SG4 run on MgTiN2 [Pnma] (remark: doubtful: it includes the strain energy of another functional's geometry) finished: formation enthalpy = -1.31 eV/atom
RPA@r2SCAN run on trigonal In2Mg2O5 [P-3m1, No. 164] finished: formation enthalpy = -2.20 eV/atom
DFT-HSE06 run on hexagonal LaSeH [P-6m2, No. 187] finished: formation enthalpy = -1.72 eV/atom
DFT-r2SCAN run on tetragonal YIrInGa4 [P4/mmm, No. 123] (remark: doubtful: it includes the strain energy of another functional's geometry) finished: formation enthalpy = -0.59 eV/atom
DFT-HSE06 run on triclinic Co2Ni3Pt5Cu6 [P1, No. 1], ordering with P1 symmetry, 47% of pairs unlike (remark: doubtful: it includes the strain energy of another functional's geometry) finished: formation enthalpy = -0.16 eV/atom
DFT-r2SCAN run on orthorhombic MgCdZn2O4 [Pmm2, No. 25] finished: formation enthalpy = -1.83 eV/atom
vdW-DF-cx run on Y2Zn2Tl [P4/mbm] (remark: doubtful: it includes the strain energy of another functional's geometry) finished: formation enthalpy = -0.44 eV/atom
DFT-HSE06 run on LiMnO4 [Cmcm] finished: formation enthalpy = -1.01 eV/atom